DFT results

crystal	symmetry	system	theory	energy relative to the unstrained cell [meV/atom]	uniaxial stress, positive in tension [GPa]
Pb6S3SeTe2	C2/m	-1.6% uniaxial strain along [100]	PET-OMAD-S (machine-learned potential)	0.743	-0.525